Computed values

HSE06 gives a F-for-O substitution in zircon (ZrSiO4) (charge 0, spin 1/2, about Cs symmetry, nucleus: Zr with 8 O at 2.12 to 2.31 Å, 3.63 Å from the atom with the most spin) (remark: hardly checked against measurements for such a metal; this charge is never the stable one; much of the isotropic part may be the PAW potential's error; the isotropic part is numerically unsure by about 3 MHz; the orbital term is left out, and may be large; the isotropic part lacks core polarization) a ⁹¹Zr principal hyperfine coupling constant of smallest magnitude of -10.4 MHz, an intermediate-magnitude principal value of the ⁹¹Zr hyperfine tensor of -11.5 MHz and a zirconium-91 principal hyperfine coupling (largest in magnitude) of -13.1 MHz.
HSE06 gives a La-for-Zr substitution neighboring a Ge-for-Zr substitution in monoclinic zirconia in P21/c (charge 0, spin 1/2, about C1 symmetry, nucleus: Zr with 7 O at 2.06 to 2.21 Å, 2.18 Å from the atom with the most spin) (remark: a lower, rearranged state exists; the isotropic part is numerically unsure by about 3 MHz; the isotropic part lacks core polarization) a ⁹¹Zr principal hyperfine coupling constant of smallest magnitude of 5.79 MHz, an intermediate-magnitude principal value of the ⁹¹Zr hyperfine tensor of 6.25 MHz and a zirconium-91 principal hyperfine coupling (largest in magnitude) of 7.08 MHz.